Task: estimate the r²SCAN result for yttrium sulfide (Y2S3) (Pnma, orthorhombic).
Answer: average Bader charge of Y 2.02 e and average Bader charge of S -1.35 e

Q: What does r²SCAN+U give for BaNi(CO3)2 (R-3, rhombohedral)?
A: The O 2p electron count per atom (filled states) is 4.9 and the barycentre of the filled part of the O 2p band referenced to the valence band edge Ev is -3.33 eV.

Task: estimate the HSE06 result for La4V5Si4O22 (P-1, triclinic).
Answer: theoretical energy band gap 1.28 eV

Q: What does r²SCAN give for Ni2PtCu (I4/mmm, tetragonal)?
A: The modulus of rigidity (G) is 80.0 GPa, the Young's modulus is 213 GPa, the Poisson's ratio is 0.33, the crystal density is 12.9 g/cm^3, the bulk modulus of elasticity is 213 GPa and the universal anisotropy index A^U is 0.73.

Task: estimate the r²SCAN result for YPt2Ga2 (P4/nmm).
Answer: distance between the nearest platinum and gallium atoms 2.44 Å and distance between the nearest yttrium and platinum atoms 3.13 Å

Q: What does r²SCAN give for MgRuCuGa (F-43m, cubic)?
A: The ruthenium 4d density of states at the Fermi energy per eV per ruthenium atom is 0.83, the copper 3d density of states at the Fermi energy per eV per copper atom is 0.14, the gallium 4s density of states at the Fermi energy per eV per gallium atom is 0.034 and the gallium 4p density of states at the Fermi energy per eV per gallium atom is 0.35.

Task: estimate the r²SCAN+rVV10 shifted to the HSE06 gap result for LaAuSnTe3 (P21/m).
Answer: refractive index n (λ → ∞) 3.71, ε∞ 13.8, refractive index n (λ = 589 nm) 4.74, long-wavelength refractive-index anisotropy 0.224, birefringence Δn at 589 nm 0.385 and optical absorption edge at 1 μm⁻¹ (direct transitions only) 1.30 eV

Q: What does r²SCAN give for Ta5Ga3 (I4/mcm)?
A: The DOS at the Fermi level (SOC included) is 0.56 per eV per atom.

Task: estimate the r²SCAN result for Zr3NiRhAuZn3 (P-6, hexagonal).
Answer: zirconium 4d density of states at the Fermi energy per eV per zirconium atom 0.84, nickel 3d density of states at the Fermi energy per eV per nickel atom 0.39, rhodium 4d density of states at the Fermi energy per eV per rhodium atom 0.21, gold 5d density of states at the Fermi energy per eV per gold atom 0.061 and zinc 3d density of states at the Fermi energy per eV per zinc atom 0.008

Task: estimate the r²SCAN+rVV10 result for Rb4Cu2BiSb (Amm2, orthorhombic).
Answer: effective hole mass along the crystallographic c axis 0.77 m0, mh* along a 1.0 m0 and hole effective mass along the b axis 11 m0

Q: What does r²SCAN shifted to the HSE06 gap give for AgAlSiO4 (I-4, tetragonal)?
A: The refractive index n (λ → ∞) is 1.64, the ε∞ is 2.70, the refractive index n (λ = 589 nm) is 1.66, the long-wavelength refractive-index anisotropy is 0.003, the birefringence Δn at 589 nm is 0.003 and the reciprocal dispersive power is 56.

Q: What does r²SCAN give for Zr6RuPd (I4/mmm, tetragonal)?
A: The Pd quadrupolar coupling magnitude is 43.5 MHz and the position of the highest-frequency peak in the palladium NQR spectrum is 13.0 MHz.

Q: What does r²SCAN+rVV10 give for Ba3Zn2Sb4 (C2/m)?
A: The Ba 5p electron count per atom (filled states) is 6.0, the mean energy of the filled barium 5p states measured from the Fermi level is -13.77 eV, the Zn 3d electron count per atom (filled states) is 10, the mean energy of the filled zinc 3d states measured from the Fermi level is -7.34 eV, the Sb 5s electron count per atom (filled states) is 1.8 and the mean energy of the filled antimony 5s states measured from the Fermi level is -9.03 eV.

Task: estimate the r²SCAN result for Sc3IrIn2 (Cmmm, orthorhombic).
Answer: Sc 3d electron count per atom (filled states) 1.9, mean energy of the filled scandium 3d states measured from the Fermi level -2.23 eV, Ir 5d electron count per atom (filled states) 8.1, mean energy of the filled iridium 5d states measured from the Fermi level -2.90 eV, In 5s electron count per atom (filled states) 1.2 and mean energy of the filled indium 5s states measured from the Fermi level -6.24 eV

Q: What does r²SCAN give for BaSrYNbO6 (F-43m, cubic)?
A: The electron density-of-states effective mass is 3.8 m0, the effective conduction band density of states (300 K) is 1.9e+20 cm^-3, the ΔE to next CB is 0.00 eV, the hole effective mass mh* is 2.1 m0, the mh* (DOS) is 6.6 m0 and the effective density of states for holes at T = 300 K is 4.3e+20 cm^-3.

Task: estimate the r²SCAN+rVV10 result for C14H18Cl2N2O2 (P-1, triclinic).
Answer: energy above the ground-state hull 186 meV atom⁻¹, cohesive energy 4.67 eV atom⁻¹ and crystal density 1.48 g/cm^3

Task: estimate the r²SCAN result for Cu2HfTeSeS (C2/m).
Answer: energy separation ΔE to the next valence band 0.55 eV

Q: What does r²SCAN give for Ag2HgCdF8 (F222, orthorhombic)?
A: The electron density-of-states effective mass is 6.8 m0, the effective conduction band density of states (300 K) is 4.5e+20 cm^-3, the energy of the next same-spin conduction band above the lowest conduction band is 0.03 eV, the energy offset to the CBM of the other spin channel is 1.21 eV, the hole effective mass mh* is 5.0 m0 and the mh* (DOS) is 4.9 m0.

Task: estimate the r²SCAN result for MgSi (P-1, triclinic).
Answer: shortest Si–Si distance 2.38 Å and distance between the nearest magnesium and silicon atoms 2.70 Å

Q: What does r²SCAN + spin-orbit coupling give for Y2Sc4S9 (P-3c1)?
A: The r²SCAN energy gap with spin-orbit interaction is 2.17 eV.

Q: What does r²SCAN + spin-orbit coupling give for Cs2KScBr6 (Fm-3m, cubic)?
A: The valence-band spin splitting Δv is 0.00 meV, the linear-in-k valence-band spin-splitting parameter is 0.00 eV Å, the conduction-band spin splitting is 0.00 meV and the conduction-band spin-splitting coefficient α is 0.00 eV Å.

Q: What does r²SCAN give for BaYPd10 (Pmmm, orthorhombic)?
A: The interband part of Im ε(ω) at a photon energy of 0.5 eV is 61, the interband part of Im ε(ω) at a photon energy of 0.75 eV is 40, the interband part of Im ε(ω) at a photon energy of 1 eV is 37, the interband part of Im ε(ω) at a photon energy of 1.25 eV is 36, the interband part of Im ε(ω) at a photon energy of 1.5 eV is 26 and the interband part of Im ε(ω) at a photon energy of 2 eV is 19.

Q: What does r²SCAN give for Hf3Ti2As3 (P63/mcm)?
A: The real part ε1 of the complex permittivity for 633 nm light is 2.0 and the imaginary part of the dielectric constant at a wavelength of 633 nm is 19.

Task: estimate the r²SCAN result for ScWN3 (P21/m, monoclinic).
Answer: electron density-of-states effective mass 0.61 m0, effective conduction band density of states (300 K) 1.2e+19 cm^-3, ΔE to next CB 0.57 eV, hole effective mass mh* 0.77 m0, mh* (DOS) 1.2 m0 and effective density of states for holes at T = 300 K 3.2e+19 cm^-3

Q: What does r²SCAN give for Ta5VW6 (Immm, orthorhombic)?
A: The mean imaginary dielectric constant ε₂ due to interband transitions at wavelengths of 800 to 2500 nm is 22.

Task: estimate the r²SCAN result for TiCoIrZn (F-43m, cubic).
Answer: volume per atom 13.3 Å3/atom

Task: estimate the r²SCAN result for Y8Si3SeS4 (R-3m, rhombohedral).
Answer: plasma energy 3.66 eV, root-mean-square Fermi velocity 7.31 ×10⁵ m/s, interconnect figure of merit ρλ 27.0 ×10⁻¹⁶ Ω m², lowest free-carrier plasma energy 3.63 eV, ωp,max 3.67 eV and resistivity scaling figure of merit ρλ for the best axis 26.6 ×10⁻¹⁶ Ω m²

Q: What does r²SCAN give for Ba2HoRuO6 (Fm-3m, cubic) (remark: 4f levels left out; 4f moments left out)?
A: The slope of Eg versus pressure is -9.2 meV/GPa, the theoretical volumetric deformation potential of the energy gap is 1.41 eV, the theoretical rate of change of the minimum vertical gap with the natural logarithm of volume is 1.22 eV, the relative change in magnetic moment per unit volumetric strain, (dM/M)/(dV/V) is 0.16 and the bulk modulus of elasticity is 153 GPa.

Q: What does r²SCAN give for BaRhIrB2 (I-4m2, tetragonal)?
A: The density of states at the Fermi energy is 0.22 per eV per atom.

Q: What does r²SCAN+rVV10 give for BaSrPdIn (R3m, rhombohedral)?
A: The average Bader charge of Ba is 0.95 e, the average Bader charge of Sr is 0.99 e, the average Bader charge of Pd is -1.31 e and the average Bader charge of In is -0.63 e.

Task: estimate the r²SCAN result for Hf2Ni2Sb (P4/mbm, tetragonal).
Answer: theoretical band gap in the presence of spin-orbit coupling 0.00 eV

Task: estimate the r²SCAN shifted to the HSE06 gap result for Ce3CuSiS7 (P63).
Answer: refractive index n (λ → ∞) 2.38, ε∞ 5.65, refractive index n (λ = 589 nm) 2.47, long-wavelength refractive-index anisotropy 0.059, birefringence Δn at 589 nm 0.061 and reciprocal dispersive power 17